Calculated properties

compound, system, theory, remark, result
reaction GaH₂(AsH₃)(g) → GaH₂(g) + AsH₃(g), -, PBE0-D3(BJ)//ωB97X-D3(BJ), not checked against measurements, BDE(0 K) 0.42 eV
isolated neutral Si–S diatomic system, "b = 0 trajectory on the lowest electronic state found, as a function of relative translational energy", scalar-relativistic Hartree-Fock, not checked against measurements, classical turning point at 1 eV 1.523 angstrom; classical turning point at 3 eV 1.474 angstrom; classical turning point at 10 eV 1.353 angstrom; classical turning point at 30 eV 1.169 angstrom; classical turning point at 100 eV 0.882 angstrom; classical turning point at 300 eV 0.627 angstrom
oxygen vacancy (V_O) close to the interface between amorphous HfO₂ and amorphous In₃GaZn₂O₈, "5.1 Å into the amorphous HfO2 from interface 1, total charge +1, reaction: H in the O vacancy → the vacancy + H on a nearby anion", r2SCAN, one path at one site in one model; may include a change elsewhere in the stack; a lower spin state wasn't relaxed; only H's modes are counted; not checked against measurements, "ZPE correction to the forward barrier (H) -0.050 eV; ZPE correction to E_a,fwd with D in place of H -0.035 eV; ZPVE correction to the reverse reaction barrier with H -0.171 eV; ΔZPE of the reverse barrier with deuterium -0.121 eV; zero-point vibrational energy (ZPVE) correction to the energy of reaction, with H 0.121 eV; zero-point energy correction to the reaction energy, with deuterium 0.086 eV"
glassy TiO₂, "reaction Ti-O + NH3 → Ti-NH2 + H-O of one molecule with one Ti-O bond, transition state for attack at the Ti of one TiO6 unit, on a typical 2.02 Å bond whose leaving O is shared by 3 Ti at 109° and 129° to it", r2SCAN+rVV10, a learned potential made the glass; other bonds change too; the attacked bond doesn't fully break, distance between the attacked Ti and the leaving O 3.09 angstrom; Ti–N_mol distance at the attacked Ti 2.04 angstrom; d(N_molecule–H_transferred) 1.42 angstrom; internuclear distance r from the migrating H to the leaving-group O 1.06 angstrom